DFT results

r²SCAN gives ScMg2Zn3 (P4/mmm, tetragonal) a Sc 3d projected DOS at the Fermi level (states/eV per Sc atom) of 1.07 and a Zn 3d projected DOS at the Fermi level (states/eV per Zn atom) of 0.008.